DFT results

crystal; symmetry; case; functional; result
ScLaCa2; P4mm, tetragonal; -; WC; DOS within ~0.2 eV of E_F 1.265 states/eV per atom
PdPtAl2; P4/mmm, tetragonal; on the lattice of Mg2PtPd; HSE06; "DOS within ~0.2 eV of E_F 0.301 states/eV per atom; ⟨v_F⟩ 10.23 10⁵ m/s"
AlRh5; P4/mmm, tetragonal; -; PBEsol; "DOS within ~0.2 eV of E_F 1.080 states/eV per atom; direction-averaged ω_p 6.161 eV; ab-plane unscreened plasma frequency 6.747 eV; direction-averaged resistivity scaling figure of merit (ρ_0λ) 6.162 10⁻¹⁶ Ω m²; basal-plane ρλ 5.133 10⁻¹⁶ Ω m²; (ρλ)_c 10.29 10⁻¹⁶ Ω m²"
Ag2LiGe; Fm-3m, cubic; -; MS2; "DOS within ~0.2 eV of E_F 0.239 states/eV per atom; ⟨v_F⟩ 10.69 10⁵ m/s"